Computed values

crystal  symmetry  case  functional  remark  result
clean NiSi(010) slab (Miller indices referred to the Pnma cell with b shortest)  -  N atom (bonded to H and 2 C, and to Si of the surface) of intact adsorbed pyrrole, 0.89 nm⁻² coverage  r²SCAN ΔSCF on r²SCAN+rVV10 geometries  its lab check passed, but had no case like this; the thin slab distorts; the surface is metastable, as it has a lower form  BE(N 1s) relative to the Fermi edge with single-line experimental calibration 400.57 eV
tantalum heminitride (Ta2N)  P-31m  argon trapped by the nitrogen vacancy, minimum-energy site among the crystallographically distinct N positions  r²SCAN  not checked against measurements; the lowest interstitial has a host atom off its site, which may take a high barrier to reach; in the undisturbed crystal it would dissolve less, bind to vacancies more strongly and perhaps move faster  log₁₀(N_vac/N_host) for a trapped Ar fraction of 0.5 at T = 100 °C -17.3; log₁₀(N_vac/N_host) for a trapped Ar fraction of 0.5 at T = 400 °C -9.9; log₁₀(N_vac/N_host) for a trapped Ar fraction of 0.5 at T = 800 °C -6.5
gallium(III) phosphide (GaP)  -  Cd_Ga-H_i complex, charge 0, atom: P with 1 H at 1.40 Å and 3 Ga at 2.36 Å, 1.4 Å from the defect  PBEsol ΔSCF on r²SCAN geometries  such values missed their lab check, which had only other elements; one k-point can split like atoms by about 0.3 eV  ΔE_B(P 2p) relative to the perfect crystal 0.51 eV
F-covered AlN(0001) (3 F per 4 topmost Al)  -  surface F atom (bonded to 2 Al; 0.5 Å below the adsorbate-free surface's top heavy atom) beside reacted CF2 (split into C (on Al and N) and 2 × F (on Al)), 1.00 nm⁻² coverage  PBEsol ΔSCF on r²SCAN+rVV10 geometries  its lab check passed, but had no case like this; the slab has an unscreened polarization field; the slab's own field lowers the top's lines by roughly 0.55 eV against the substrate's; other products may be lower  F 1s core-level binding energy (CLBE, from the surface's pre-adsorption vacuum level, aligned to one measured peak) 692.14 eV
diffusion of the pair of substitutional S and a vacancy on Si sites along the coincidence interface of tetragonal MoSi2(110) with β-Si3N4(0001)  -  coincidence-site match of 3:1 surface cells, θ = 29.9°, Si3N4 strain 3.1%, 2.8%  RPBE  the same calculation in r2SCAN missed its lab check; an idealized interface  migration energy along [-111] 2.51 eV; migration barrier in the plane, perpendicular to [-111] 2.51 eV; excess migration barrier over bulk for the easiest direction 1.46 eV; migration barrier in the easiest direction minus the bulk's, plus the segregation energy -0.06 eV
one helium atom introduced into the amorphous Ti37Al27C36 structure  -  mean over cells, most stable site half filled in equilibrium with ideal He gas  r²SCAN  not checked against measurements; a site's energy may be too low, if the glass itself settled; a cell of the glass isn't fully settled; a most stable site has a host atom moved to another place, and a lower one may have been missed; a learned potential made the glass  log₁₀ P (gas pressure P in bar) at 25 °C 30.4; log₁₀ P (gas pressure P in bar) at 100 °C 25.5; log₁₀ P (gas pressure P in bar) at 400 °C 16.8
surface reaction Al(CH2CHCH2)(C2H5)2_ads → Al(C2H5)2_ads + CH2CHCH2_ads on Ni2Al3(10-11), Al termination  -  -  harmonic transition-state theory on rev-vdW-DF2  this method missed its lab check on barriers  log₁₀ of the forward rate constant k_f (s⁻¹) at 200 °C 12.5; log₁₀ of the forward rate constant k_f (s⁻¹) at 300 °C 12.5; log₁₀ of the forward rate constant k_f (s⁻¹) at 400 °C 12.6; lg(k_rev/s⁻¹) at 300 °C, site-normalised, unit coverages 8.5; log10 of the reaction probability per gas-surface collision at 300 °C 0.0
AbC BaC-stacked antiparallel heterobilayer of CdI2-type ZnBr2 (top) and SnSe2 (bottom)  -  stacking listed bottom to top, anions in uppercase, layers strained to a common in-plane lattice constant  rev-vdW-DF2  not checked against measurements  VB edge position relative to E_vac on the upper side -5.966 eV; E_CBM w.r.t. the vacuum above the top surface -5.332 eV
amorphous In-Zn oxide (In:Zn = 5:1)  -  O atom (bonded to 2 In and 2 Zn; 3.49 Å from the defect) at interstitial H (charge +1; as a hydroxyl; nearest metals Zn at 2.3 Å, Zn at 2.3 Å, In at 2.5 Å, In at 2.6 Å and In at 2.7 Å)  r²SCAN  such values missed their lab check; a learned potential made the glass  NQCC C_Q for ¹⁷O 3.82 MHz; η_Q 0.15
Mo solute at the Σ9(221)[1-10] STGB in fcc Ir  -  solute coverage of one atom per 0.89 nm²  RPBE  only its sign in r2SCAN was checked against measurements  Rice-Wang embrittlement energy per solute atom, signed negative for embrittlers and positive for cohesion enhancers, solute at its lowest-energy site on either fracture surface -0.19 eV
HCHO adsorbed on Rh(111) precovered with 2.5 Me-amd per nm²  -  1.57 nm² cell, Me-amd: N,N'-dimethylacetamidinate  optB88-vdW//rev-vdW-DF2  the same calculation in rev-vdW-DF2 missed its lab check on clean surfaces  adsorbate binding energy (negative = attractive) -1.23 eV
gallium(III) nitride (GaN)  -  Si_Ga-v_Ga complex, charge -2, C1 symmetry, local vibrational mode: the 4th highest of 6 found about its light atoms, in a phonon gap  r²SCAN  the defect has a further local mode, which wasn't calculated  mode kinetic energy fraction on N at 1.69 Å from the defect's Si 0.33; mode kinetic energy fraction on the defect Si 0.22; mode kinetic energy fraction on N at 1.80 Å from the defect's Si 0.10; mode kinetic energy fraction on N at 1.79 Å from the defect's Si 0.08; mode kinetic energy fraction on the larger contributor of 2 nearby Ga atoms 0.08; fractional contribution of a nearby gallium atom to the kinetic energy of the mode (lesser of 2 such contributions) 0.08
monoclinic zirconium oxide  P21/c  Ca_Zr-N_O complex, charge +2, spin 1/2, on the O site with 3 Zr at a mean 2.09 Å, about C1 symmetry, nucleus: Ca with 6 O at 2.17 to 2.37 Å and 1 N at 2.94 Å, part of the defect, 2.94 Å from the atom with the most spin  HSE06  -  C_Q(⁴³Ca) -3.19 MHz; quadrupolar asymmetry parameter η_Q 0.57; integrated spin magnetization in the atom's Voronoi volume -0.001 electrons
R3m InGaZnO4 with B substituted for 6.25% of the Zn atoms (7.7×10²⁰ cm⁻³)  -  gallium and zinc occupying different crystal layers, neutral dopant superlattice, r2SCAN cell parameters of the undoped host, site symmetry m (C_s), SOC excluded  r²SCAN  the same calculation in HSE06 missed its lab check; another form is close in energy, and other methods may prefer it  calculated electron-induced band gap change in the pristine host (jellium model, equal carrier density) -0.001 eV; shift of the absorption edge to higher energy in the dopant-free host with the same number of extra electrons in jellium 1.007 eV; optical mass of the pristine host at the same free-electron density with compensating jellium 0.390 m₀; unscreened ω_p of the jellium-compensated pristine host at equal electron concentration 1.65 eV
substitutional Re on the Ta site in amorphous Ru37Ta37N26  -  mean value over the sites sampled  r²SCAN  a learned potential made the glass  atoms-in-molecules (AIM) charge on Re 0.74 e; V_Bader(Re) 15.6 Å^3; atomic magnetic moment of Re 0 μ_B; separation of the rhenium atom from its closest neighbor 2.02 Å
pair of Al2Te3 monolayers isostructural with α-In2Se3 and stacked as AbBcA (lower, fourfold side down) and BaCcB (upper, fourfold side up)  -  stacking order: bottom → top, anions: uppercase  rev-vdW-DF2  not checked against measurements; sensitive to the choice of valence shells  spacing of the atomic planes bounding the van der Waals gap 3.371 Å
germanium (100)-(2×1) surface with one OH group and one hydrogen atom per dimer and the groups lined up on one side of the row  -  those unreacted O-H bonds that were held in place (1 per cell) around the step O-H* + MoO2Cl2 → O-MoO2Cl* + HCl, 1.3 nm² surface cell  finite-field PBEsol  not checked against measurements; each bond is taken as a local mode  pre-reaction IR intensity summed over their stretching modes, with the field perpendicular to the surface 14 km/mol
hydroxylated monoclinic HfO2(001), with 7.6 bridging OH per nm²  -  reaction O-H* + O-Si(SiCl3)Cl2* → (O)2Si(SiCl3)Cl* + HCl (later ligand exchange; following O-H* + Si2Cl6 → O-Si(SiCl3)Cl2* + HCl; the grafted Si is bonded to two O and one OH of the surface; SiCl3 = trichlorosilyl), 1.06 nm² cell  r²SCAN+rVV10  the saddle covers only part of the step; the saddle may be that of another motion  zero-point correction to the activation barrier 0.00 eV
hydrolysis of the Si–H bond of the silicon cluster model Si(SiH3)3-H in water  -  no further explicit waters, etchant at 1 mol/L, direct path with no adduct  r²SCAN-D4/SMD//B3LYP-D4  this method missed its lab check; the change with temperature is unreliable  log10 of the Eyring rate constant per bond (s⁻¹) in pure water at 80 °C -14.1; log10 of the Eyring rate constant per bond (s⁻¹) in pure water at 160 °C -9.9
interfacial Ni replacing Al in the CSL-matched NiAl(110)/AlN(000-1) interface with N-terminated wurtzite AlN  -  one antisite atom per 0.93 nm², 8:11 coincidence of surface cells, 12.4° rotation, AlN strained by 3.7% and -2.7%  PBEsol  not checked against measurements; an idealized interface, with no sites tried inside the AlN  minimum segregation energy over all sites, relative to a substitutional site in bulk NiAl (negative if bound) -0.41 eV
gaseous Ti(NMe2)3(SMe)  -  name: tris(dimethylamido)(methanethiolato)titanium  G0W0@ωB97X-D3(BJ)//ωB97X-D3(BJ)  not checked against measurements  E_B of occupied level 7 (numbered from the HOMO, degenerate levels grouped) 11.2 eV; E_B of occupied level 8 (numbered from the HOMO, degenerate levels grouped) 11.8 eV; E_B of occupied level 9 (numbered from the HOMO, degenerate levels grouped) 13.0 eV; E_B of occupied level 10 (numbered from the HOMO, degenerate levels grouped) 13.8 eV; E_B of occupied level 11 (numbered from the HOMO, degenerate levels grouped) 14.3 eV; E_B of occupied level 12 (numbered from the HOMO, degenerate levels grouped) 15.0 eV
alpha-quartz SiO2  P3221  Zr on Si's site next to Zr on Si's site, net spin 1 μB at charge +1 and 0 μB at charge 0  DD-r²SCAN  it has rearranged away from the named sites; the pair isn't bound at some charges; one vibration describes it poorly; from an extrapolated curve; such barriers missed their lab check, and real ones can be far lower  height of the crossing point above the initial-state minimum in the configuration coordinate diagram, hole capture at q = 0 0.02 eV
rutile TiO2  P42/mnm  Pt on Ti's site, net spin 1 μB at charge -1 and 0 μB at charge -2  HSE06  the spin is unsure; depends on the cell's size  ε(-1/-2) − E_v 3.11 eV; E_c − ε(-1/-2) 0.31 eV
titanium monoaluminide (TiAl)  P4/mmm  CuAu-type (L1_0), uniaxial-stress compression along [110]  r²SCAN  -  [001] lateral strain at a longitudinal compressive strain of 12% 5.4 %
Ru(0001) with hcp-site O at one-quarter-monolayer coverage in a (2×2) arrangement  -  gain peak (mostly the rock of CH3 bonded to N; the 2nd highest in wavenumber of 3 such) in the infrared difference spectrum (after less before, reacting groups only, field normal to the surface, 20 cm-1 line width) of the step Ti(NMe2)4 → Ti(NMe2)3* + NMe2*, 1.0 nm² surface cell  r²SCAN+rVV10  not checked against measurements; the product may have lower forms  ΔI_IR gained per cell (equal-height single line) 2.3 km/mol
alpha-aluminium oxide  -  N_O defect, total magnetic moment 0 μB for q = +3 and 1 μB for q = +2  HISS  it has rearranged away from the named sites; a lower electronic state was found; such values missed their lab check  emission FWHM at 0 K for electron capture in charge state +3 1.13 eV
La2O3(0001) (hexagonal, hydroxylated, 10.0 OH/nm²)  -  band of the O-H stretch of weakly hydrogen-bonded OH bonded to three La (the higher in wavenumber of 2 such; one mode per cell), 1.2 nm² surface cell  PBEsol  one of several forms of this termination  average bond length for the stretching mode 0.984 Å
scission of surface-bound CH3OH into surface-bound CH3 and OH on Mo(321) predosed with I to 6.3 atoms/nm²  -  supercell area of 1.11 nm²  rev-vdW-DF2  this method missed its lab check on clean surfaces' barriers; a structure isn't fully relaxed; the program warned about an electronic state  forward activation barrier from the adsorbed reactant 1.26 eV; reverse E_a relative to isolated adsorbed products 2.59 eV; TS energy vs. gas-phase reactant 0.56 eV; difference in gas-referenced transition-state energy between the covered and clean surfaces (covered − clean) 0.81 eV
dinickel silicide (Ni2Si)  Pnma  Bi_Ni defect, most favorable crystallographically distinct site  PBEsol on r²SCAN geometries  not checked against measurements  heat of solution of bismuth (references: bulk Bi and bulk Ni) 5.53 eV
bixbyite yttrium(III) oxide  -  Ge_Y-Ge_Y complex, charge +1, spin 1/2, on the Y site with 6 O at a mean 2.28 Å and the Y site with 6 O at a mean 2.28 Å, about C1 symmetry, nucleus: O with 3 Y at 2.17 to 2.23 Å, 2.6 Å from the atom with the most spin  HSE06  this charge is never the stable one  p contribution to the site's PAW-sphere spin magnetisation 0.052 electrons
niobium mononitride (NbN)  P-6m2  vacancy-mediated iron diffusion, N-site substitutional–vacancy pair, vacancy also on the N site  r²SCAN  not checked against measurements; activation energies built on it missed their lab check  E_m in the (001) plane 3.58 eV; upper bound on the migration barrier for three-dimensional diffusion 5.47 eV; E_saddle,max (solute hops) − E_min (solute–vacancy pair) 2.10 eV
MoF6(ads) → MoF5(ads) + F(ads) on MoSi2(112) (tetragonal, Si termination, I precoverage 4.8 nm⁻²)  -  supercell area of 1.24 nm²  harmonic transition-state theory on rev-vdW-DF2  this method missed its lab check on clean surfaces' barriers; the surface itself rearranges; the layer rearranges into a higher form than its reference, and a lower one may exist; any barrier to entering the layer is left out; may be too fast, as any rise to the separated fragments isn't counted  log10 of the reactive sticking coefficient at 300 °C, neglecting site blocking by the layer 0.0